PBEsol+DMFT at 600 K with a fixed double counting predicts that C15b YMgNi4 has a magnetic ions' share of the states at the poorer edge of the gap by DMFT, taken as 0 if there is no gap or a wide band sets it of 0.00 %.

r2SCAN+DMFT at 600 K with a fixed double counting gives Fe2Ir3 (space group I4/mmm, no. 139) (double counting: fixed, kelvin: 600) a magnetic ions' share of the states at the poorer edge of the gap by DMFT, taken as 0 if there is no gap or a wide band sets it of 0.00 %.

r2SCAN+DMFT at 600 K with a fixed double counting predicts that Lu3Co11B4 (space group P6/mmm) has a magnetic ions' share of the states at the poorer edge of the gap by DMFT, taken as 0 if there is no gap or a wide band sets it of 0.00 % and a mean lasting moment of the Co atoms by DMFT of 0.30 μB.

PBEsol+DMFT at 600 K predicts that SrNb4O6 (space group P4/mmm) has a magnetic ions' share of the states at the poorer edge of the gap by DMFT, taken as 0 if there is no gap or a wide band sets it of 0.00 %.